Simulation summary

AlInS2Se (Cc)
functional: r2SCAN+D4
remark: doubtful: it includes the strain energy of another functional's geometry
In$_{2}$S$_{2}$Se–Al$_{2}$S$_{2}$Se mixing energy (I41md endmembers as reference): -3.753 meV/atom